Within r2SCAN ΔSCF on r2SCAN+rVV10 geometries, a surface Zr atom (bonded to 6 O, and to Cl of the adsorbate; 1.4 Å below the adsorbate-free surface's top heavy atom; one of 3 alike) beside intact adsorbed Si2Cl6 on clean m-ZrO₂(1̄11) (surface concentration Γ = 0.75 nm⁻²) (remark: its lab check passed, but had no case like this; at best metastable, as a reacted form is lower; less sure for a transition metal in a compound) is found to have a core-level Zr 3d5/2 binding-energy shift (relative to the substrate's own line) of 0.06 eV, an initial-state part of the Zr 3d5/2 shift (relative to the substrate's own line) of 0.04 eV and a final-state (screening) part of the Zr 3d5/2 shift (relative to the substrate's own line) of 0.02 eV.